Computed values

single Al adsorbate per surface cell on the (110) surface of CsCl-type IrAl, in-plane cell area 101 Å² by DFT (r2SCAN) → ⟨d(Al–Al)⟩ for adsorbate–substrate bonds 2.84 Å, average Ir-Al bonding distance, added atoms to substrate atoms 2.39 Å